Simulation summary

compound & symmetry & case & theory & remark & result \\
\hline
AgAs$_{2}$(001) & P2$_{1}$/c, No. 14 & 15.4 Å thick & HSE06 & doubtful: it includes the strain energy of another functional's geometry & surface energy 0.78 J/m² \\
Ir$_{5}$Rh$_{4}$(100) & I4/mmm, No. 139 & 4.0 Å thick & r2SCAN+SOC & - & electronic density of states near the Fermi level (within about 0.2 eV) 1.615 states/eV per atom \\
Sc2HfIn3 & P4/mmm & (101) surface, 6.1 Å film & HSE06 & - & calculated VBM–CBM gap 0.00 eV \\
CrAlSe$_{3}$ & Cmc2$_{1}$, No. 36 & - & rVV10 & - & formation energy -0.66 eV/atom \\